Simulation summary

When the band of the O-H stretch of hydrogen-bonded OH bonded to Si (the highest in wavenumber of 3 such; one mode per cell) at the reacting site after the step O-H* + SiMe3(OMe) → O-SiMe2(OMe)* + CH4 on a-SiO2 with 4.1 surface OH sites per nm² (cell area 1.5 nm²) is calculated with rev-vdW-DF2 (remark: not checked against measurements; one small patch, and a learned potential made the glass; the product may have lower forms), the infrared intensity (per cell, field normal to the surface) is 10 km/mol.
When the band of the scissor of SiH2 bonded to two Si (one mode per cell) at the reacting site before the step SiH2* → Si* + H2(g) (bridging the two atoms of one dimer (Si and Si)) on otherwise clean Si(001)-(2×1) surface (cell area 2.4 nm²) is calculated with r2SCAN+rVV10 (remark: not checked against measurements), the infrared intensity (per cell, field normal to the surface) is 62 km/mol.
We ran DFT (PBEsol) on the band of the rock of NH2 bonded to Si (mixed with the Si-N stretch of NH2 bonded to Si; the lower in wavenumber of 2 such; 3 modes per cell) at the reacting site before the step N-H* + SiMe3(NMe2) → N-SiMe3* + HNMe2 on amorphous Si3N4 with 4.3 NH2 and 4.3 NH per nm² (1.2 nm² cell) (remark: not checked against measurements; one small patch, and a learned potential made the glass) and found that its infrared intensity (per cell, field normal to the surface) is 45 km/mol.